Simulation summary

With r2SCAN on r2SCAN+rVV10 geometries, we obtain for a free-standing (001) slab of polar orthorhombic (Pca21) Hf₀.₅Zr₀.₅O₂ with 6 cation layers (polar c axis, alternating Hf/Zr planes, Cl⁻ and H⁺ added to the positive and negative faces respectively, 1 of each per 26 Å² surface cell) (remark: not checked against measurements) a surface energy (mean of both faces, relative to the crystal and free HCl at 0 K) of 1.18 J/m2, an energy relative to the bulk monoclinic (P21/c) phase and free HCl at 0 K of 381.0 meV per cation and an energy of the crystal that it was cut from relative to the bulk monoclinic (P21/c) phase of 55.3 meV per cation.